Calculated properties

Formula  Case  Method  Remark  Ni 2p3/2 binding energy (referenced to the Fermi level, calibrated to one measured line) [eV]
bare Ni(111)  surface Ni atom (bonded to 9 Ni, and to Ti of the adsorbate; level with the adsorbate-free surface's top heavy atom; one of 2 alike) beside the adsorbed product of the step Ti(NMe2)4 → Ti(NMe2)3* + NMe2*, coverage 1.20 per nm²  RPBE ΔSCF on r2SCAN+rVV10 geometries  its lab check passed, but had no case like this; its calibration, in a metal, may not carry over; the product may have lower forms; about the mean of a spin-split line  851.81